We ran DFT (r2SCAN) on Ta₃BC₂ [I4/mmm, No. 139] and found that its calculated band gap is 0.00 eV.
When TlNi₂SbO₆ [R3, No. 146] is calculated with r2SCAN+U, the calculated band gap is 1.06 eV.
We ran hybrid DFT (HSE06) on double perovskite Sr₂YbSbO₆ and found that its calculated band gap is 5.02 eV.
We ran hybrid DFT (HSE06) on C₄H₂P₂OCl₄ [P4̄2₁m, No. 113] and found that its calculated band gap is 4.27 eV.